compound & case & theory & remark & result \\
\hline
amorphous indium gallium oxide with an atomic In:Ga ratio of 2:1 & Ga atom (bonded to 5 O; 2.47 Å from the defect) at an O vacancy (charge +2; the missing O was bonded to 2 In and 2 Ga; nearest metals In at 2.1 Å, Ga at 2.2 Å, In at 2.2 Å, Ga at 2.5 Å and Ga at 3.7 Å) & HSE06 on r2SCAN geometries & such values missed their lab check; a learned potential made the glass & C_Q(⁷¹Ga) 18.3 MHz \\
amorphous gallium zinc oxide with an atomic Ga:Zn ratio of 5:1 & Ga atom (bonded to 3 O and 1 H; to 4 O without the defect; 1.65 Å from the defect) at an O vacancy holding one H (charge +1; as H on metal; the missing O was bonded to 3 Ga and 1 Zn; nearest metals Ga at 1.7 Å, Ga at 2.1 Å, Ga at 2.3 Å, Zn at 2.8 Å and Ga at 3.5 Å) & LAK on r2SCAN geometries & such values missed their lab check; a learned potential made the glass; the sign means little, as η is near 1 & C_Q(⁷¹Ga) 36.9 MHz \\
amorphous 1:4:1 indium-gallium-zinc oxide & Ga atom (bonded to 4 O at 1.81 to 1.88 Å), quenched, defect-free, sample ID 8 & r²SCAN & such values missed their lab check; a learned potential made the glass & C_Q(⁷¹Ga) 16.5 MHz; quadrupole asymmetry parameter η 0.41 \\
a-Ga$_{2}$O$_{3}$ & Ga atom (bonded to 5 O; 3.10 Å from the defect) at interstitial H (charge -1; as H on metal; nearest metals Ga at 1.5 Å, Ga at 2.4 Å, Ga at 3.1 Å, Ga at 3.2 Å and Ga at 3.3 Å) & r²SCAN & such values missed their lab check; a learned potential made the glass; usually not the lowest form at this charge & C_Q(⁷¹Ga) 11.5 MHz; quadrupole asymmetry parameter η 0.61 \\
amorphous 2:1:3 indium-gallium-zinc oxide & Ga atom (bonded to 5 O at 1.87 to 2.06 Å), quenched, defect-free, sample ID 6 & r²SCAN & such values missed their lab check; a learned potential made the glass & C_Q(⁷¹Ga) -12.5 MHz; quadrupole asymmetry parameter η 0.20 \\
a-InGaZnO$_{4}$ & Ga atom (neighbours O at 1.90, 1.90, 1.94 and 2.03 Å; H at 1.66 Å; nearest metal Ga at 2.82 Å; 1.66 Å from the defect) at an O vacancy holding one H (charge -1; as H on metal; the missing O was bonded to 2 Ga and 1 Zn; nearest metals Ga at 1.4 Å, Zn at 1.9 Å, Ga at 2.3 Å, Ga at 3.0 Å and Zn at 3.4 Å) & HSE06 on r2SCAN geometries & such values missed their lab check; a learned potential made the glass; it may ionize in a larger cell; metals trap two of the electrons, and in HSE06 such forms are almost never as stable as charge +1 & C_Q(⁷¹Ga) -22.6 MHz; quadrupole asymmetry parameter η 0.75 \\
amorphous indium gallium oxide with an atomic In:Ga ratio of 1:5 & Ga atom (bonded to 5 O; 3.84 Å from the defect) at an O vacancy with one H 2.8 Å away (charge -1; as H on metal; the missing O was bonded to 3 Ga; the metals nearest to the vacant site are Ga at 1.5 Å, Ga at 1.7 Å, Ga at 2.2 Å, Ga at 3.2 Å and Ga at 3.3 Å) & HSE06 on r2SCAN geometries & such values missed their lab check; a learned potential made the glass; metals trap two of the electrons, and in HSE06 such forms are almost never as stable as charge +1 & C_Q(⁷¹Ga) 15.1 MHz \\
amorphous indium gallium oxide with an atomic In:Ga ratio of 1:1 & Ga atom (neighbours O at 1.85, 1.86, 1.86, 2.04 and 2.15 Å; nearest metal Ga at 2.94 Å; 2.53 Å from the defect) at interstitial H (charge +1; as a hydroxyl; nearest metals Ga at 2.5 Å, In at 2.6 Å, In at 2.9 Å, Ga at 3.1 Å and Ga at 3.2 Å) & HSE06 on r2SCAN geometries & such values missed their lab check; a learned potential made the glass & C_Q(⁷¹Ga) 24.3 MHz; quadrupole asymmetry parameter η 0.74 \\
amorphous 3:1:1 indium-gallium-zinc oxide & Ga atom (bonded to 5 O at 1.85 to 2.23 Å), quenched, defect-free, sample ID 7 & r²SCAN & such values missed their lab check; a learned potential made the glass & C_Q(⁷¹Ga) 13.5 MHz; quadrupole asymmetry parameter η 0.51 \\
amorphous indium gallium oxide with an atomic In:Ga ratio of 1:2 & Ga atom (bonded to 4 O; 3.22 Å from the defect) at an O vacancy holding two H (charge 0; as two H on metals; the missing O was bonded to 3 Ga; nearest metals Ga at 1.9 Å, Ga at 2.3 Å, Ga at 2.4 Å, Ga at 2.9 Å and Ga at 3.0 Å) & LAK on r2SCAN geometries & such values missed their lab check; a learned potential made the glass; the sign means little, as η is near 1 & C_Q(⁷¹Ga) -13.8 MHz \\
amorphous 1:2:1 indium-gallium-zinc oxide & Ga atom (bonded to 4 O; 3.07 Å from the defect) at an O vacancy (charge 0; the missing O was bonded to 1 In and 2 Ga; nearest metals Ga at 1.6 Å, Ga at 1.6 Å, In at 2.9 Å, Ga at 3.1 Å and Zn at 3.1 Å) & HSE06 on r2SCAN geometries & such values missed their lab check; a learned potential made the glass & C_Q(⁷¹Ga) 17.4 MHz \\
amorphous gallium zinc oxide with an atomic Ga:Zn ratio of 2:1 & Ga atom (bonded to 4 O; 3.91 Å from the defect) at an O vacancy (charge 0; the missing O was bonded to 3 Ga; nearest metals Ga at 1.3 Å, Ga at 1.8 Å, Ga at 2.9 Å, Zn at 3.4 Å and Ga at 3.5 Å) & LAK on r2SCAN geometries & such values missed their lab check; a learned potential made the glass; includes a lasting rearrangement of the glass; the sign means little, as η is near 1 & C_Q(⁷¹Ga) 9.9 MHz \\